DFT results

Formula & Space group & Case & Method & Calculated band gap [eV] \\
\hline
Ti$_2$ZnAl$_3$ & P6$_3$/mmc, no. 194 & - & DFT-r2SCAN & 0.00 \\
Y$_2$NiGe & - & slab cut parallel to the (010) plane, thickness ≈ 8 Å, indices referred to the ordered cell, Pd substituted for the outermost Ni & DFT-PBEsol & 0.00 \\
Sc$_4$Ag$_2$LiMg & Amm2, no. 38 & - & DFT-r2SCAN & 0.00 \\
AgTeCl$_2$F$_4$ & I4/mmm, no. 139 & - & DFT-HSE06 & 0.00 \\